Calculated properties

hybrid DFT (HSE06) predicts that SrLiCl3 (P63/m) has a calculated smallest direct gap of 6.99 eV.
hybrid DFT (HSE06) predicts that OsO4 (C2/c) has a calculated smallest direct gap of 4.80 eV.
hybrid DFT (HSE06) predicts that Cr2Mg3N6 (P1) has a calculated smallest direct gap of 1.74 eV.
r2SCAN+U gives Fe2Ba3O7 (Ccce) a calculated smallest direct gap of 0.53 eV.
r2SCANh gives Ta2CdBa3O9 (P-3m1) a calculated smallest direct gap of 5.12 eV, a calculated Eg (with SOC) of 4.81 eV, a ρ of 7.89 g/cc and an energy relative to competing phases of -53 meV per atom.
r2SCAN+U predicts that FeNi2SbO6 (R-3) has a calculated smallest direct gap of 2.39 eV.
hybrid DFT (HSE06) gives MgLiH3 (R-3) a calculated smallest direct gap of 5.23 eV.
hybrid DFT (HSE06) gives Ba2H5P3O10 (P1) a calculated smallest direct gap of 7.52 eV.
hybrid DFT (HSE06) gives NbLu2LiO6 (P-1) a calculated smallest direct gap of 5.60 eV and a ρ of 7.36 g/cc.
hybrid DFT (HSE06) gives Sb2Te2S (P21/m) a calculated smallest direct gap of 1.05 eV.
r2SCAN+U predicts that Mn2NiF6 (P2/m) has a calculated smallest direct gap of 3.12 eV.
hybrid DFT (HSE06) predicts that Cs3YF6 (R-3c) has a calculated smallest direct gap of 8.19 eV.
hybrid DFT (HSE06) gives CsP2N3F2 (P31m) a calculated smallest direct gap of 6.53 eV.
hybrid DFT (HSE06) gives SnMgCu2S4 (I-42m) a calculated smallest direct gap of 1.58 eV, a ρ of 3.96 g/cc and an energy relative to competing phases of -9 meV per atom. As measured, it has a band gap of 1.6 eV.
hybrid DFT (HSE06) gives ThNBr (P4/nmm) a calculated smallest direct gap of 3.66 eV.
DFT (PBE) predicts that TlSn2IrS6 (P63/mcm) has a calculated smallest direct gap of 1.28 eV.